At the r²SCAN shifted to the HSE06 gap level, rhombohedral Na6PtAs2 [R-3m, rhombohedral] shows a n(0) of 2.97, an electronic part of the relative permittivity (ε_el) of 8.82, an index of refraction at 589 nm of 3.08, a Δn (long-wavelength limit) of 0.778, an optical anisotropy Δn (589 nm) of 0.703 and a direct optical absorption onset E_onset at 1 μm⁻¹ of 0.94 eV.

At the r²SCAN+U shifted to the HSE06 gap level, rhombohedral Ba4NiRe2O12 [R-3m, rhombohedral] shows a n(0) of 2.28, an electronic part of the relative permittivity (ε_el) of 5.21, an index of refraction at 589 nm of 2.40, a Δn (long-wavelength limit) of 0.031, an optical anisotropy Δn (589 nm) of 0.028 and an Abbe no. of 14.

At the r²SCAN+rVV10 shifted to the HSE06 gap level, triclinic C30H15IN9 [P1, triclinic] shows a n(0) of 2.53, an electronic part of the relative permittivity (ε_el) of 6.42, a Δn (long-wavelength limit) of 1.043, an optical anisotropy Δn (589 nm) of 1.539, a direct optical absorption onset E_onset at 1 μm⁻¹ of 0.46 eV and a calculated blueshift of the absorption onset from the bandgap of 0.02 eV.

At the r²SCAN+rVV10 shifted to the HSE06 gap level, trigonal La2GeBr2 [P-3m1, trigonal] shows a n(0) of 3.26, an electronic part of the relative permittivity (ε_el) of 10.6, an index of refraction at 589 nm of 2.73, a Δn (long-wavelength limit) of 0.730, an optical anisotropy Δn (589 nm) of 0.847 and a direct optical absorption onset E_onset at 1 μm⁻¹ of 0.81 eV.

According to r²SCAN+rVV10 shifted to the HSE06 gap, monoclinic Pb2Sn3S8 [C2/m, monoclinic] has a n(0) of 2.79, an electronic part of the relative permittivity (ε_el) of 7.78, an index of refraction at 589 nm of 3.21, a Δn (long-wavelength limit) of 0.125, an optical anisotropy Δn (589 nm) of 0.199 and a direct optical absorption onset E_onset at 1 μm⁻¹ of 1.94 eV.

At the r²SCAN shifted to the HSE06 gap level, orthorhombic MnInAlS4 [Imma, orthorhombic] shows a n(0) of 2.45, an electronic part of the relative permittivity (ε_el) of 6.01, an index of refraction at 589 nm of 2.59, a Δn (long-wavelength limit) of 0.026, an optical anisotropy Δn (589 nm) of 0.037 and a direct optical absorption onset E_onset at 1 μm⁻¹ of 2.76 eV.

According to r²SCAN+rVV10 shifted to the HSE06 gap, KAuCl2 [R-3m] has a n(0) of 1.84, an electronic part of the relative permittivity (ε_el) of 3.40, an index of refraction at 589 nm of 1.88, a Δn (long-wavelength limit) of 0.227, an optical anisotropy Δn (589 nm) of 0.241 and an Abbe no. of 35.

According to r²SCAN shifted to the HSE06 gap, trigonal AcAlRuO6 [P-31c, trigonal] has a n(0) of 2.47, an electronic part of the relative permittivity (ε_el) of 6.09, an index of refraction at 589 nm of 2.47, a Δn (long-wavelength limit) of 0.185, an optical anisotropy Δn (589 nm) of 0.364 and a direct optical absorption onset E_onset at 1 μm⁻¹ of 1.55 eV.